DFT results

With r2SCAN meta-GGA, we obtain for BaSrAuN (Cmcm) a V/N of 25.5 Å^3/atom.